{"formula": "Sr2FeO4", "sg": "I4/mmm", "case": "spins parallel", "xc": "DFT-LDA", "volume [Å³ per atom]": 12.2}
{"formula": "monoclinic Ta4ReTe10", "sg": "Cm", "case": "biaxially strained by +2% in the (001) plane", "xc": "DFT (r2SCAN)", "density of states within about 0.4 eV of the Fermi level [states/eV per atom]": 0.480}
{"formula": "tetragonal Ge5SSe3Te", "sg": "I4mm", "xc": "mBEEF", "mean electron effective mass [electron masses]": 0.22}
{"formula": "Mo3Ru3AgAl", "sg": "Pmm2", "case": "+1.5% shear strain between [010] and [001]", "xc": "hybrid DFT (HSE06)", "calculated band gap [eV]": 0.00}
{"formula": "monoclinic Sc3As2Se", "sg": "C2/m", "case": "chemically ordered, Immm", "xc": "DFT (r2SCAN)", "density of states within about 0.4 eV of the Fermi level [states/eV per atom]": 0.333}
{"formula": "triclinic PdS2Br6", "sg": "P-1", "case": "at p = 2 GPa", "xc": "r²SCAN+rVV10", "calculated band gap [eV]": 0.98}
{"formula": "Ge4SnS4Te", "sg": "R3m", "xc": "DFT (PBEsol)", "formation energy [eV per atom]": -0.25}
{"formula": "tetragonal LiAg2SbSe4", "sg": "I-4", "xc": "GW (G0W0 from r²SCAN)", "calculated smallest direct gap [eV]": 1.171}
{"formula": "monoclinic Hf2VS2Se4", "sg": "Cm", "xc": "r²SCAN+D3(BJ)", "remark": "doubtful: it includes the strain energy of another functional's geometry", "formation energy [eV per atom]": -1.37}
{"formula": "tetragonal Cu2Ag", "sg": "I4/mmm", "xc": "DFT (PBEsol)", "elastic constant C13 [GPa]": 138.3, "elastic constant C33 [GPa]": 151.9, "elastic constant C44 [GPa]": 80.71, "Poisson's ratio (Hill average)": 0.374, "longitudinal speed of sound in a polycrystal [km/s]": 4.479, "transverse speed of sound in a polycrystal [km/s]": 2.012}
{"formula": "monoclinic Cu2Ni3Sn2", "sg": "C2/m", "case": "at p = 3 GPa", "xc": "DFT (r2SCAN)", "density of states within about 0.2 eV of the Fermi level [states/eV per atom]": 0.537}
{"formula": "monoclinic C6H8P2O4S", "sg": "P21/m", "xc": "rev-vdW-DF2", "hole mass (harmonic mean over directions) [m_e]": 0.957}
{"formula": "orthorhombic HgPb3Se2Te2", "sg": "Cmmm", "case": "biaxially strained by +2.4% in the (010) plane", "xc": "DFT (r2SCAN)", "mean in-plane stress, positive in tension [GPa]": 2.562}
{"formula": "tetragonal LaTa2Si2C", "sg": "P4/mmm", "xc": "rVV10", "volume [Å³ per atom]": 17.9}
{"formula": "Ga4Al3Sb2As5", "sg": "Imm2", "xc": "PET-OMAD-S (machine-learned potential)", "bulk modulus [GPa]": 59}
{"formula": "trigonal MgHg5Te6", "sg": "P3m1", "xc": "DFT (PBEsol)", "calculated band gap [eV]": 0.00}